DFT results

DD-r2SCAN gives S on P's site in zinc-blende GaP (space group F-43m) (in its lowest form at each charge) (remark: not checked against measurements) an isotropic elastic dipole in charge state +1 with the Fermi level at the VBM (positive for lattice expansion) of 1.2 eV. HSE06 gives a rhenium atom occupying a magnesium lattice site in MgO (ground-state structure at each charge state q) (remark: the supercell may bias an open shell's anisotropy; not checked against measurements) an isotropic elastic dipole in charge state +2 with the Fermi level at the VBM (positive for lattice expansion) of 6.2 eV. r²SCAN predicts that an aluminum vacancy defect paired with a gallium atom occupying an aluminum lattice site in AlAs (in the most stable geometry along its diffusion pathway) (remark: a rival form or path lies close; not checked against measurements) has an isotropic elastic dipole in charge state -3 with the Fermi level at the VBM (positive for lattice expansion) of -4.0 eV. r²SCAN predicts that Bi on B's site in cubic BAs (space group F-43m) (in its lowest form at each charge) (remark: not checked against measurements) has an isotropic elastic dipole in charge state +2 with the Fermi level at the VBM (positive for lattice expansion) of 26.0 eV. r²SCAN gives Si on As's site next to Te on As's site in zinc-blende GaAs (space group F-43m) (in its lowest form at each charge) a diagonal component of the isotropic elastic dipole tensor, P_11 = P_22 = P_33 (charge state 0, positive for lattice expansion) of 5.4 eV. r²SCAN gives an yttrium atom occupying a titanium lattice site in cubic TiC (remark: not checked against measurements) an elastic dipole P, with P_ij = P δ_ij (positive for expansion of the host) of 17.8 eV. DD-r2SCAN predicts that a cobalt atom occupying a cadmium lattice site in CdTe (ground-state structure at each charge state q) (remark: not checked against measurements) has a diagonal component of the isotropic elastic dipole tensor, P_11 = P_22 = P_33 (charge state 0, positive for lattice expansion) of -4.2 eV. r²SCAN predicts that a substitutional beryllium dopant in Ge (ground-state structure at each charge state q) has an isotropic elastic dipole in charge state -2 with the Fermi level at the VBM (positive for lattice expansion) of -4.5 eV. r²SCAN predicts that Tc on In's site in zinc-blende InP (space group F-43m) (in its lowest form at each charge) has an isotropic elastic dipole in charge state +1 with the Fermi level at the VBM (positive for lattice expansion) of -5.2 eV. PBEsol predicts that the helium interstitial in rock salt TaC (space group Fm-3m, no. 225) (in the most stable geometry along its diffusion pathway) (remark: not checked against measurements) has an elastic dipole P, with P_ij = P δ_ij (positive for expansion of the host) of 11.5 eV. PBEsol gives Nb on Fe's site in bcc Fe (space group Im-3m) (remark: the same calculation in RPBE missed its lab check) an elastic dipole P, with P_ij = P δ_ij (positive for expansion of the host) of 10.3 eV.